Calculated properties

compound; symmetry; case; functional; calculated energy gap [eV]; experiment
AuSn4InSb4; P2; -; HSE06; 0.00; -
Mo3Hf2Ta3C8; P2/m; -; HSE06; 0.00; -
C10H12N2O8S2; P-1; +2% biaxial strain in (001), no Poisson relaxation; r2SCANh; 4.67; -
TaVNi4; Pmmn; -; HSE06; 0.00; -
MnAl3; P42/mnm; +1.6% biaxial strain in (001), no Poisson relaxation; PBEsol; 0.00; unstrained MnAl3 (phase not stated): band gap = 0 eV (metallic, no gap)
Tl3GaAlSb5; Imm2; -; rSCAN; 0.00; -
NbPtAg3Pd; Pm; Amm2 order; HSE06; 0.00; -
RuCo3NiAg3; P1; ordered P1 structure with 40% unlike-atom pairs; HSE06; 0.00; -
CuZn2AlTe4; Ama2; -; HSE06; 1.49; -
Lu2WMo; P4mm; on the lattice of Sc2WMo; BEEF-vdW; 0.00; -
BaScLiTe3; P21/m; -; HSE06; 1.30; -
SbGa3N2P2; P3m1; on the lattice of SbAl3N2P2; HSE06; 0.00; -